Computed values

At the r2SCAN meta-GGA level, Si substituting for Ru at the Σ7 (321)[-111] symmetric tilt grain boundary in CsCl-type RuAl (substituting for Ru 1.5 Å from the boundary plane, one solute atom per 1.00 nm²) (remark: not checked against measurements; the solute relaxes over 1 Å off that site) shows a segregation energy from a substitutional site in bulk RuAl (negative if bound) of -0.39 eV.
At the r2SCAN+rVV10 level, the removal of one surface atom as SiS(g) on rearranged bare-surface C54-TiSi2(001) with 3.8 S atoms per nm² adsorbed (1.57 nm² cell) (remark: not checked against measurements; a rebuilt layer, which a real surface needn't reach; an upper bound) shows a removal energy (at the easiest site found, with any ligands taken from the surface) of 4.48 eV.
At the ωB97M-V//ωB97X-D3(BJ) level, the protonolysis reaction Al(CH3)2Cl(g) + H2O2(g) → Al(CH3)(OOH)Cl(g) + CH4(g) (remark: this method missed its lab check on activation energies) shows an activation enthalpy at 298 K (from separated reactants, singlet path) of -3.7 kJ/mol.
At the r2SCAN meta-GGA level, TiN [Fm-3m] (in tension along [221], other stresses relaxed) (remark: past the first instability in r2SCAN) shows a strain energy (at 12.5% tensile strain) of 180.1 meV/atom.
At the LAK with a full core hole on r2SCAN geometries level, an O atom (neighbours Ga at 1.88 Å (which has 5 O), Ga at 1.89 Å (5 O), Ga at 1.98 Å (4 O); 2.93 Å from the defect) at an O vacancy (charge 0; the missing O was bonded to 3 Ga; nearest metals Ga at 1.4 Å, Ga at 1.7 Å, Ga at 2.8 Å, Ga at 3.1 Å and Ga at 3.3 Å) in amorphous ternary oxide containing indium and gallium in a mole ratio of 1 to 5 (1 eV broadening, energy scale calibrated to ZnO's measured peak) (remark: such values missed their lab check; a learned potential made the glass; includes a lasting rearrangement of the glass) shows an onset of the O K-edge absorption (where the cross-section reaches 0.25 Mb) of 531.60 eV, a centroid of the O K-edge absorption (over 528 to 548 eV) of 539.28 eV, a peak energy of the O K-edge absorption (1st of 4 peaks) of 534.7 eV, a peak energy of the O K-edge absorption (2nd of 4 peaks) of 536.7 eV, a peak energy of the O K-edge absorption (3rd of 4 peaks) of 539.4 eV and a peak energy of the O K-edge absorption (4th of 4 peaks) of 542.2 eV.
At the ωB97M-V//ωB97X-D3(BJ) level, the initial complex of AlF3 with SiH(CH3)3 on the gas-phase ligand-exchange pathway to AlHF2 + SiF(CH3)3 (singlet) (remark: not checked against measurements) shows an enthalpy at 298 K relative to the separated reactants of -65.7 kJ/mol.
At the optB88-vdW//rev-vdW-DF2 level, the reaction Ni(dmap)2* → Ni(dmap)* + dmap* on Al-terminated Ni2Al3(10-11) (dmap: 1-dimethylamino-2-propoxide) (remark: the same calculation in rev-vdW-DF2 missed its lab check) shows an activation barrier from the adsorbed reactant of 0.30 eV and an energy of the transition state relative to the gas-phase reactant of -5.30 eV.
At the rev-vdW-DF2 level, the reaction SiHI2* → SiI2* + H* on Si-terminated Mo3Si(110) precovered with 14.8 N per nm² (1.35 nm² cell) (remark: this method missed its lab check on clean surfaces' barriers; the surface itself rearranges; the layer rearranges into a lower form than its reference; the layer has a lower arrangement that the search missed; counts from the reactant's rearranged layer; the top may be too high, as its layer is in a higher form than the reactant's; may include a further rebuilding of the surface; the products may have a lower form, or attract) shows a reverse activation barrier from the separately adsorbed products of 0.13 eV.
At the HISS level, a vacancy–N defect pair (Va(O)–N(O)) in sapphire (alumina) (net spin 1 μB at charge +2 and 0 μB at charge +1, in a metastable form at charge +2) (remark: such values missed their lab check) shows a relaxation energy (charge +2, from the geometry of charge +1) of 1.62 eV, a Huang Rhys factor (charge +2, from the geometry of charge +1) of 24, an effective phonon energy (charge +2, along the +2/+1 configuration coordinate) of 59 meV, a relaxation energy (charge +1, from the geometry of charge +2) of 1.68 eV, a Huang Rhys factor (charge +1, from the geometry of charge +2) of 24 and an effective phonon energy (charge +1, along the +2/+1 configuration coordinate) of 64 meV.
At the GGA-PBEsol level, the band of the antisymmetric Zn-O stretch of O bonded to Al and two Zn (mixed with the skeletal bend at Al bonded to two Cl and two O; one mode per cell) at the reacting site before the step O-H* + O-AlCl2* → (O)2AlCl* + HCl (earlier: AlCl3 monomer binds at O-H and loses Cl as HCl) on a-InGaZnO4 surface at a coverage of 6.9 OH/nm² (1.2 nm² cell) (remark: not checked against measurements; one small patch, and a learned potential made the glass; other bonds also changed, which the equation doesn't show) shows an infrared intensity (per cell, field normal to the surface) of 4.1 km/mol.
According to r2SCAN+rVV10, polar orthorhombic (Pca21) HfO2 with Sc on 6.25% of the cation sites and compensating vacancies on 1.56% of the O sites (clamped to the polar phase's (111) plane at -2% biaxial strain, in its own lowest orientation, one quasi-random Hf30Sc2O63 cell) has an effective coordination number of Sc of 6.3, a mean bond length of Sc of 2.120 Å, an effective coordination number of Hf of 6.7, a mean bond length of Hf of 2.114 Å, an effective coordination number of O of 3.4 and a mean bond length of O of 2.114 Å.
At the r2SCAN+rVV10 level, a capacitor stack at 0 V (film: wurtzite Al0.86B0.14N (0001), both electrodes: Ru (0001)) (8 cation planes thick, ordered alloy with zigzag chains of the rarer cation, hcp Ru strained to fit the film, single domain, planes counted from the interface that the polarization points away from) (remark: not checked against measurements; an interface reacted) shows an out-of-plane polar cation-anion offset in cation plane 1 of 0.59 Å, an out-of-plane polar cation-anion offset in cation plane 2 of 0.57 Å, an out-of-plane polar cation-anion offset in cation plane 3 of 0.57 Å, an out-of-plane polar cation-anion offset in cation plane 4 of 0.57 Å, an out-of-plane polar cation-anion offset in cation plane 5 of 0.57 Å and an out-of-plane polar cation-anion offset in cation plane 6 of 0.57 Å.